First-principles data

compound	space group	method	remark	energy of mixing ΔE_mix (reference states: BaHAt and BaHCl, both in space group P4/nmm) [meV per atom]
tetragonal AtBa2ClH2	P4mm, no. 99	SCAN+rVV10	doubtful: the cell and its end members may not have kept one structure	32.95